We ran vdW-DF2 on In₃GaAl₄Sb₇As [Pm] and found that its energy of mixing from In3GaAl4Sb8 and In3GaAl4As8 in the Pm structure is 2.171 meV/atom.